Calculated properties

Calculations on MoOSe(001) surface (space group P2_13, No. 198) (d_slab = 5.6 Å) with GGA-PBEsol (remark: doubtful: the cells may differ in a second way, such as a distortion that only some of them made, so their differences needn't come from the stated change) yield a work function of 4.88 eV. Calculations on the (11-20) surface of SnSi2 (space group P3m1) (8.2 Å film, hydrogen-capped) with HSE06@PBE yield a calculated smallest direct gap of 1.770 eV. Calculations on a neutral interstitial fluorine atom in C (space group Fd-3m, No. 227) (54-site supercell, all Δμ = 0 relative to the elemental phases) with DFT-LDA (remark: doubtful: it includes the strain energy of another functional's geometry) yield a formation energy of 11.46 eV. With MACE-MPA-0 (machine-learned potential), we obtain for AlO4Ta(001) surface (space group C2/m, No. 12) (d_slab = 18.6 Å) a surface energy of 0.77 J/m². Calculations on a neutral tin monovacancy in Se6Sn2Ti (space group R-3, No. 148) (36-site supercell, all Δμ = 0 relative to the elemental phases) with r2SCAN+rVV10 (remark: doubtful: it includes the strain energy of another functional's geometry) yield a formation energy of 3.69 eV. Calculations on a tantalum-for-titanium substitution in C2SiTi (space group P6_3mc, No. 186) (1 in every 8 substituted) with GGA-PBEsol yield a calculated widest gap near the Fermi level of 1.092 eV and a calculated gap between filled and empty levels of 0.000 eV. With AM05, we obtain for L10 NiPt (space group P4/mmm) (remark: doubtful: it includes the strain energy of another functional's geometry) an energy of mixing from Ni and Pt in the Fm-3m structure of -76.96 meV/atom. With GGA-PBE, we obtain for HgNbSnTa5 (space group Pmm2, No. 25) (remark: doubtful) a density of states within about 0.4 eV of the Fermi level of 1.201 states/eV per atom. Calculations on a cadmium-for-mercury substitution in Br4Cu2Hg (space group I-42m, No. 121) (1 in every 5 substituted) with MACE-MPA-0 (machine-learned potential) yield a substitution energy of -1.09 eV. With SevenNet-l3i5 (machine-learned potential), we obtain for RuIr (space group R-3m) a formation energy of 0.02 eV per atom. Calculations on a neutral H interstitial in Ta4NbN5 (space group P-6m2) (40-atom cell) with GGA-PBEsol (remark: doubtful: the average over energy may be far from the value at the Fermi level itself, and can even change the other way) yield a density of states within about 0.4 eV of the Fermi level of 0.070 states/eV per atom. Calculations on MoSi6W2(001) surface (space group C222, No. 21) (d_slab = 6.6 Å) with GGA-PBE yield a work function of 4.34 eV.